With r²SCAN+rVV10, we obtain for a nanosheet of B2O3 (R-3c) (4L) a mean NN distance of 1.367 angstrom, a separation of the outermost nuclei along the surface normal of 8.938 angstrom and a mean interlayer distance of 2.973 angstrom.